DFT results

* B20 rhodium germanide (space group P2_13, cubic), (001) surface, film 9.7 angstroms in thickness: PBE (remark: doubtful: it includes the strain energy of another functional's geometry) surface energy 1.07 J/m2
* Ta2ZrC3 (space group P2_1/m, monoclinic), (100) surface, film 11.1 angstroms in thickness: PET-OMat-S (machine-learned potential) surface energy 2.92 J/m2
* CuNiSb2 (space group P-3m1, trigonal), (10-10) surface, film 3.5 angstroms in thickness: r2SCAN surface energy 0.59 J/m2
* orthorhombic tridymite (SiO2) (space group C2221), (110) surface, 8.7 Å film: PBEsol surface energy 1.08 J/m2; vs expt.: SiO2 (amorphous): mean surface energy 0.259 J/m² (296 K, heat of solution)
* InSc2N3 (space group C2/m, monoclinic), (100) surface, film 4.8 angstroms in thickness: CHGNet 0.3.0+D3(BJ) (machine-learned potential) surface energy 1.70 J/m2
* yttrium oxide (space group R-3c, rhombohedral), (0001) surface, film 10.0 angstroms in thickness: PBEsol surface energy 1.53 J/m2; vs expt.: Y2O3 (cubic, Ia-3): mean surface energy 1.66 J/m² (surface enthalpy)
* ordered Rb0.5K0.5Cl (space group R-3m, rhombohedral), (11-20) surface, film 6.8 angstroms in thickness: PBEsol surface energy 0.26 J/m2
* Co9WTa2 (space group R-3m, rhombohedral), (0001) surface, film 18.4 angstroms in thickness: PBE (remark: doubtful: it includes the strain energy of another functional's geometry) surface energy 2.73 J/m2
* hcp Au (space group P63/mmc), (0001) surface, 4.8 Å film: PBE (remark: doubtful: the k-mesh, or the interpolation on it, may be too coarse) surface energy 0.66 J/m2; vs expt.: Au (Fm-3m): mean surface energy 1.39 J/m² (at the melting point)
* Zn3SSeTe (space group P3m1, trigonal), (11-20) surface, film 8.1 angstroms in thickness: PBE+D3(BJ) (remark: doubtful: it includes the strain energy of another functional's geometry) surface energy 0.44 J/m2
* VHf2CN2 (space group Imm2, orthorhombic), (010) surface, film 8.9 angstroms in thickness: PET-OMat-S (machine-learned potential) (remark: not the ground state) surface energy 1.17 J/m2
* NiPtFe2 (space group Pmmm, orthorhombic), (110) surface, film 6.4 angstroms in thickness: EAM (force field) surface energy 2.13 J/m2